Computed values

At the scalar-relativistic r2SCAN level, an isolated neutral Re–Os atom pair (lowest electronic state found) shows a HOMO energy at 1.6 Å of -4.00 eV, a HOMO energy at 1.8 Å of -4.30 eV and a HOMO energy at 2 Å of -4.52 eV.

At the scalar-relativistic r2SCAN level, an isolated neutral La–Pb atom pair (lowest electronic state found) shows a HOMO energy at 0.9 Å of -3.19 eV, a HOMO energy at 1 Å of -3.29 eV, a HOMO energy at 1.1 Å of -3.03 eV, a HOMO energy at 1.2 Å of -2.43 eV, a HOMO energy at 1.3 Å of -2.46 eV and a HOMO energy at 1.4 Å of -2.72 eV.